r2SCAN meta-GGA gives Sr₂SH₂ (I4/mmm, No. 139) a density of 3.658 g/cm³, a mean distance to the nearest neighbour of 2.589 Å, a lattice constant a of 3.857 Å, a lattice constant c of 12.78 Å and a mean distance from the Sr site to its 4 nearest neighbours of 2.430 Å.
r2SCAN meta-GGA predicts that CoFe₂B₂ (Immm, No. 71) (P = 5 GPa) has a density of states within about 0.2 eV of the Fermi level of 0.586 states/eV per atom, a spin polarisation near the Fermi level of -59.97 % and a largest spin moment on one atom of 2.274 μB.
rev-vdW-DF2+SOC predicts that Ru₂Co₂GeSi (P4mm, No. 99) (fixed Co₂Ni₂GeSi cell) has a density of states within about 0.2 eV of the Fermi level of 1.208 states/eV per atom.
DFT (PBEsol) predicts that PtSbSe (P3m1) has a longitudinal speed of sound in a polycrystal of 3.004 km/s, a transverse speed of sound in a polycrystal of 1.266 km/s and an elastic Debye temperature of 153.7 K.
GW (G0W0@HSE06) predicts that CO₂ (carbon dioxide) (Pbcn, No. 60) has a theoretical band gap of 10.88 eV.
TPSS gives SnCoMg₂ (P6₃/mmc, No. 194) ((0001)-plane biaxial strain: -0.5%) a density of states within about 0.2 eV of the Fermi level of 0.542 states/eV per atom.
r2SCAN meta-GGA gives TaNiF₆ (P4/mmm, No. 123) (P4/mmm ordering, 67% unlike pairs) (remark: doubtful: the reference from which the result counts may be unsound) an energy relative to the Fm-3m order of 54.66 meV/atom.
HSE06 hybrid DFT predicts that Ba2ScBiN6 (P4/mmm) (+2.4% uniaxial strain along [110]) has a volume of 15.9 Å³ per atom.
PET-OMat-S (machine-learned potential) predicts that Sn₃Co₂La₉ (P3̄m1, No. 164) has a lowest optical phonon at the zone centre (negative if imaginary) of 27.37 cm⁻¹.
DFT (PBEsol) gives ZnIr₂Mn (Fm3̄m, No. 225) (remark: not the ground state) a formation energy of -0.16 eV per atom.
MACE-MPA-0 (machine-learned potential) predicts that BaAlCuS3 (Cmcm) has a volume of 20.7 Å³ per atom.
DFT (PBEsol) gives CoRh₄Mo₃ (Cmm2, No. 35) a lowest optical phonon at the zone centre (negative if imaginary) of 81.36 cm⁻¹.